| formula | symmetry | theory | specific heat capacity at constant volume c$_{V}$ (T = 298 K) [kJ/(kg K)] |
|---|---|---|---|
| Sr4PdO6 | R-3c | DFT-r2SCAN | 0.417 |
| Ca4SnS5 | I4 | DFT-r2SCAN | 0.530 |
| tetragonal MgCoCr$_{4}$O$_{8}$ | #119 | r2SCAN+U | 0.595 |
| trigonal TlAgZnF$_{6}$ | #163 | DFT-r2SCAN | 0.408 |